model 3 of an N-containing O vacancy near the interface of SiO2 on Si(001), depth in Si = 0.3 Å, relative to interface 1 / DFT-r2SCAN (remark: one site in one model; shallow levels aren't counted; includes a wider rearrangement of the stack; its depth differs with its charge) / stable charge with the Fermi level at the VBM of Si 1 e / stable charge with the Fermi level at the CBM of Si -1 e